Calculated properties

Within LDA, a 2D sheet of Nb3Te8V (R-3m) (3L) (remark: not the ground state) is found to have a density of states within about 0.2 eV of the Fermi level of 0.747 states/eV per atom, a spin polarisation near the Fermi level of -1.12 % and a largest spin moment on one atom of 1.166 μB.

Within r2SCAN, Fe4LaO12Sr3 (Im-3m) (remark: doubtful) is found to have a spin polarisation near the Fermi level of 0.25 %.